Q: What does r2SCAN give for In2SbSe (C2/m)?
A: The incompressibility is 58 GPa.

Task: estimate the PBEsol result for Br4Cs2Mg (I4/mmm, No. 139).
Answer: incompressibility 17 GPa

Task: estimate the LDA result for strontium nitride hydride (Fd-3m, No. 227).
Answer: incompressibility 52 GPa

Q: What does PET-OMat-S (machine-learned potential) give for Cr2Co3Ni3S8 (F222)?
A: The incompressibility is 55 GPa.

Task: estimate the PBEsol result for NiSeSi (Pca21, No. 29).
Answer: incompressibility 132 GPa

Q: What does SevenNet-0 (machine-learned potential) give for Ge2NbTa2 (P4/mbm, No. 127)?
A: The incompressibility is 160 GPa.

Q: What does PET-MAD-S 1.6 (machine-learned potential) give for PPtRu (F-43m, No. 216)?
A: The incompressibility is 240 GPa.

Q: What does PBEsol give for ilmenite-type ZnGeO3 (R-3)?
A: The incompressibility is 186 GPa.

Q: What does SevenNet-l3i5+D3(BJ) (machine-learned potential) give for TaAsO5 (P4/n)?
A: The incompressibility is 70 GPa.

Q: What does MACE-MPA-0 (machine-learned potential) give for BiCaO6Sb (P312, No. 149)?
A: The incompressibility is 92 GPa.

Q: What does SevenNet-0 (machine-learned potential) give for La2Sr (P-3m1, No. 164)?
A: The incompressibility is 21 GPa.

Task: estimate the EAM (force field) result for Pt8W (I4/mmm, No. 139).
Answer: incompressibility 247 GPa

Task: estimate the PET-OMat-S (machine-learned potential) result for AlPt5 (P4/mmm, No. 123).
Answer: incompressibility 221 GPa

Q: What does PBEsol give for Hf2NiSi2 (C2/m)?
A: The incompressibility is 176 GPa.

Q: What does PBEsol give for RuSe4W2 (P-1, No. 2)?
A: The incompressibility is 53 GPa.

Q: What does PET-MAD-S 1.6 (machine-learned potential) give for Ca2MgNZn (P4/mmm, No. 123)?
A: The incompressibility is 54 GPa.

Q: What does PBEsol give for AlAsB2PSb (Cm, No. 8)?
A: The incompressibility is 101 GPa.

Task: estimate the r2SCAN result for TiCoRhAl (I-4m2).
Answer: incompressibility 190 GPa

Q: What does PBEsol give for Fe4Nb3P4Zr (Pm, No. 6)?
A: The incompressibility is 256 GPa.

Task: estimate the SevenNet-0 (machine-learned potential) result for BaO4 (C2/c, No. 15) (remark: doubtful: it relaxed to a cell whose proportions differ from the given one's by over 8%).
Answer: incompressibility 42 GPa

Task: estimate the PET-MAD-S 1.6+D3(BJ) (machine-learned potential) result for Ga4TeSe2S (P2/m).
Answer: incompressibility 31 GPa

Task: estimate the PBEsol result for MnO6SrTe (P312, No. 149).
Answer: incompressibility 106 GPa

Task: estimate the MACE-MPA-0 (machine-learned potential) result for HfIn3Sc2 (P4/mmm, No. 123).
Answer: incompressibility 76 GPa

Task: estimate the SevenNet-0 (machine-learned potential) result for AlMnSi (I4mm, No. 107).
Answer: incompressibility 160 GPa